| Compound | Space group | Case | Method | Result |
|---|---|---|---|---|
| BaMnGeS$_{4}$ | Fdd2, orthorhombic | - | r²SCAN+rVV10 | splitting between the top valence band and the next same-spin band 0.00 eV |
| FeTeSe | Pmn21 | - | DFT-r2SCAN | V$_{zz}$(Fe) 10.1 ×10²¹ V/m²; asymmetry parameter η of the Fe EFG tensor 0.81; V$_{zz}$(Te) 57.9 ×10²¹ V/m²; asymmetry parameter η of the Te EFG tensor 0.05; V$_{zz}$(Se) 31.3 ×10²¹ V/m²; asymmetry parameter η of the Se EFG tensor 0.17 |
| KMg$_{3}$In$_{2}$ | Immm, orthorhombic | - | DFT-r2SCAN | average interband dielectric loss factor ε″ over the 800–2500 nm band 22 |
| WMoSeS$_{3}$ | P3m1, trigonal | - | r²SCAN+rVV10 | average atomic basin volume of tungsten from Bader analysis 12.8 Å3; average atomic basin volume of molybdenum from Bader analysis 12.9 Å3; average atomic basin volume of selenium from Bader analysis 22.9 Å3; average atomic basin volume of sulfur from Bader analysis 21.2 Å3 |
| Pt$_{2}$InSn$_{2}$ | P6$_{3}$/mmc, hexagonal | - | DFT-r2SCAN | ratio of absorption cross-section to particle volume for a small sphere suspended in water at wavelengths of 400 to 700 nm 14 μm²/μm³; ratio of absorption cross-section to particle volume for a small sphere suspended in water at wavelengths of 700 to 1350 nm 6.0 μm²/μm³ |
| Sc$_{4}$AsTe$_{3}$ | Cmmm, orthorhombic | - | DFT-r2SCAN | reflectance trough wavelength 460 nm; R at the reflectance dip 26 % |
| LaHBr$_{2}$ | P6$_{3}$/mmc, hexagonal | - | r²SCAN+rVV10 | hole effective mass in the ab plane 3.0 m0; hole effective mass along the c axis 2.4 m0 |
| Ca$_{3}$AlP$_{3}$ | Pnma, orthorhombic | - | DFT-r2SCAN | elastic constant C$_{44}$ 42.0 GPa; elastic constant C$_{55}$ 37.7 GPa; elastic constant C$_{66}$ 35.0 GPa |
| Mg$_{3}$RhAu$_{2}$ | P4/mmm, tetragonal | - | DFT-r2SCAN | plasma frequency ω$_{p}$ 6.56 eV; rms Fermi velocity ⟨v_F²⟩^(1/2) 9.77 ×10⁵ m/s; ρ$_{0λ}$ product 11.7 ×10⁻¹⁶ Ω m²; lowest Drude plasma frequency 6.24 eV; ħω_p (max) 7.17 eV; resistivity–mean free path product along the best axis 10.0 ×10⁻¹⁶ Ω m² |
| Au$_{2}$(Se$_{6}$)(AsF$_{6}$)$_{2}$ | P-1, triclinic | - | r²SCAN+rVV10 | electron occupation of the 5d subshell per gold atom 9.6; occupied Au 5d band center relative to the valence band maximum -2.56 eV; electron occupation of the 4s subshell per arsenic atom 0.6; occupied As 4s band center relative to the valence band maximum -11.22 eV; electron occupation of the 4p subshell per arsenic atom 0.9; occupied As 4p band center relative to the valence band maximum -7.46 eV |
| Ba$_{3}$Au$_{2}$Al$_{7}$ | R-3m, rhombohedral | - | DFT-r2SCAN | volume per atom 23.6 A^3/atom |
| Tb6Ni2Sn | Immm | - | DFT-r2SCAN | elastic constant C$_{11}$ 90.7 GPa; elastic constant C$_{12}$ 36.5 GPa; elastic constant C$_{13}$ 49.2 GPa; elastic constant C$_{22}$ 86.3 GPa; elastic constant C$_{23}$ 44.5 GPa; elastic constant C$_{33}$ 91.8 GPa |
| Sr$_{3}$P$_{2}$S$_{8}$ | P-3m1, trigonal | - | DFT-HSE06 | computed VBM–CBM gap 2.67 eV |
| Sr$_{2}$ZnRuO$_{6}$ | P2$_{1}$/c, monoclinic | - | DFT-r2SCAN | magnetic moment 0.20 Bohr magnetons per atom |
| ScHfCo4 | F-43m | - | DFT-r2SCAN | absorptive part of the interband relative permittivity at 3 eV 16; absorptive part of the interband relative permittivity at 5 eV 8.4 |
| EuRh$_{2}$ | Fd-3m, cubic | - | DFT-r2SCAN | bare Drude plasma energy 4.24 eV; first (lowest) plasmon energy 10.00 eV; −ε$_{1}$/ε$_{2}$ at 633 nm 0.54; solar absorptance α$_{s}$ (opaque) 34 %; daylight transmittance of a 10 nm film 21 %; average interband dielectric loss factor ε″ over the 800–2500 nm band 49 |
| Li4RhIrO6 | C2 | - | DFT-r2SCAN | max. atomic-sphere spin moment m$_{s}$ 0.73 μB |
| V$_{2}$Ru$_{3}$ | I4/mmm, tetragonal | Ru-99 Mossbauer data | DFT-r2SCAN | average Mössbauer isomer shift (IS) referenced to ruthenium metal 0.00 mm/s |
| TiNiRuGa | F-43m | 99Ru Mössbauer spectrum | DFT-r2SCAN | isomeric shift of ruthenium referred to Ru metal -0.21 mm/s; quadrupole coupling eQV_zz at the Ru site 0.00 mm/s |
| Ca2Au3Sb | Pmm2 | - | DFT-r2SCAN | DOS at E$_{F}$ with SOC 0.35 per eV per atom |
| Tb$_{2}$O(SeO$_{3}$)$_{2}$ | P4$_{2}$/ncm, tetragonal | - | DFT-r2SCAN | mean net atomic charge of Tb from Bader analysis 2.27 e; mean net atomic charge of Se from Bader analysis 2.05 e; mean net atomic charge of O from Bader analysis -1.23 e |
| Y$_{2}$MnPdC | P4/mmm, tetragonal | - | DFT-r2SCAN | V$_{zz}$(Pd) 7.08 ×10²¹ V/m²; asymmetry parameter η of the Pd EFG tensor 0.00; Pd quadrupolar coupling constant C$_{Q}$ (absolute value) 113 MHz; highest Pd NQR frequency 33.9 MHz; V$_{zz}$(C) -1.29 ×10²¹ V/m²; asymmetry parameter η of the C EFG tensor 0.00 |
| Na$_{3}$LiCuTeO$_{6}$ | C2, monoclinic | - | DFT-r2SCAN | formation energy relative to the convex hull 16 meV/atom; cohesive energy 3.92 eV atom⁻¹; mass per unit volume 4.59 g/cm³; ΔE$_{f}$ with SOC -1.579 eV atom⁻¹ |
| Ba$_{2}$TaMoN$_{5}$ | Cmc2$_{1}$, orthorhombic | - | DFT-r2SCAN | minimum Mo–N interatomic distance 1.76 Å; minimum Ta–N interatomic distance 1.83 Å; minimum Ba–N interatomic distance 2.72 Å |
| YMgSn2 | I-42m | - | DFT-r2SCAN | N_4d(E$_{F}$) of Y in states/(eV·Y atom) 0.23; N_5s(E$_{F}$) of Sn in states/(eV·Sn atom) 0.023; N_5p(E$_{F}$) of Sn in states/(eV·Sn atom) 0.19 |
| PdSnTe$_{3}$ | P2$_{1}$/m, monoclinic | - | r²SCAN+rVV10 | reflectance at a wavelength of 450 nm 51 %; reflectance at a wavelength of 550 nm 58 %; reflectance at a wavelength of 633 nm 58 %; reflectance at a wavelength of 650 nm 57 % |
| CrGaAl | P42/mmc | - | DFT-r2SCAN | minimum Cr–Al interatomic distance 2.57 Å; minimum Cr–Ga interatomic distance 2.57 Å |
| Sc$_{3}$AlSi$_{2}$ | Immm, orthorhombic | - | DFT-r2SCAN | formation energy from the elements -0.72 eV atom⁻¹ |
| Sr$_{7}$SiN$_{6}$ | Pbcn, orthorhombic | - | r²SCAN shifted to the HSE06 gap | refractive index at 589 nm for light polarized along a 2.56; n$_{b}$(589 nm) 2.54; index of refraction for c-polarized light (589 nm) 2.56 |
| Zr$_{2}$Pd$_{9}$Au | P4/mmm, tetragonal | - | DFT-r2SCAN | minimum Zr–Pd interatomic distance 2.75 Å; closest Pd–Pd contact distance 2.80 Å; minimum Pd–Au interatomic distance 2.82 Å |
| FrYbCl$_{3}$ | Pm-3m, cubic | - | r²SCAN+rVV10 | V$_{zz}$(Fr) 0.00 ×10²¹ V/m²; V$_{zz}$(Yb) 0.00 ×10²¹ V/m²; V$_{zz}$(Cl) 3.43 ×10²¹ V/m²; asymmetry parameter η of the Cl EFG tensor 0.00; Cl quadrupolar coupling constant C$_{Q}$ (absolute value) 6.78 MHz; highest Cl NQR frequency 3.39 MHz |
| Sc$_{10}$Ge$_{3}$As$_{3}$ | P-62m, hexagonal | - | DFT-r2SCAN | mean net atomic charge of Sc from Bader analysis 1.34 e; mean net atomic charge of Ge from Bader analysis -2.26 e; mean net atomic charge of As from Bader analysis -2.08 e |